DFT results

Calculations on N substituting for C (site 1 of 3) in Nb2V2C3 (space group R3m) (1 in 12) with r2SCAN-L yield a DOS near EF (about ±0.4 eV) of 0.569 states/eV per atom.

With DFT-PBEsol, we obtain for the point defect Y_Nb in Nb2AlC MAX phase (space group #194) (1 in 16) a DOS near EF (about ±0.4 eV) of 0.367 states/eV per atom.

Calculations on Ti2FeIr2PdAl2 (space group #115) with DFT-PBEsol yield a DOS near EF (about ±0.4 eV) of 0.537 states/eV per atom, a spin polarization P close to the Fermi level of 19.98 % and a maximum atom-resolved spin moment of 0.688 μ_B.

With DFT-PBEsol, we obtain for Zr3Ti3Sn2Si (space group #189) a DOS near EF (about ±0.4 eV) of 0.660 states/eV per atom.

Calculations on the neutral point defect Se_Mo (next to 6 S) in Mo2V2S5Se3 (space group #6) (24-atom cell) with HSE06+D3(BJ) yield a DOS near EF (about ±0.4 eV) of 0.275 states/eV per atom.

Calculations on Mg7CuO8 (space group #123) with HSE12s (remark: doubtful: a missing or small moment may come from starting with too little spin, or none) yield a DOS near EF (about ±0.4 eV) of 0.069 states/eV per atom.

Calculations on the point defect C_N (site 5 of 6) in Hf3Zr2TaN6 (space group #156) (1 in 24) with r2SCAN+rVV10 yield a DOS near EF (about ±0.4 eV) of 0.260 states/eV per atom.

With hybrid DFT (HSE06), we obtain for the point defect Ni_Co (site 1 of 3) in RuCo5Al6 (space group #12) (1 in 15) a DOS near EF (about ±0.4 eV) of 0.130 states/eV per atom.

With SCAN+rVV10, we obtain for the point defect Hf_Y (8-fold site) in Y10Ga3As3 (space group #189) (5% Hf) a DOS near EF (about ±0.4 eV) of 0.657 states/eV per atom.

With hybrid DFT (HSE06), we obtain for the point defect Hf_Zr in WC-type ZrTe (1 in 18) a DOS near EF (about ±0.4 eV) of 0.143 states/eV per atom.

With r2SCAN+SOC, we obtain for the neutral point defect C_i in Ti2Nb3CN4 (space group #187) (40-atom cell) a DOS near EF (about ±0.4 eV) of 0.391 states/eV per atom.

With DFT-PBEsol, we obtain for the point defect Ti_Eu in EuLaI4 (space group #15) (1 in 4) (remark: doubtful) a DOS near EF (about ±0.4 eV) of 0.417 states/eV per atom.